{"formula": "[Sn(NH3)(OH)4(H2O)]⁰(aq)", "case": "six-coordinate, distorted octahedral, singlet spin state", "xc": "B3LYP-D4/C-PCM with no outer waters", "Sn–N(NH3) distance [angstrom]": 2.241, "shortest Sn–O(hydroxide) distance [angstrom]": 2.038, "greatest tin–oxygen distance to coordinated OH⁻ [angstrom]": 2.045, "Sn–O distance to the aqua ligand [angstrom]": 2.342}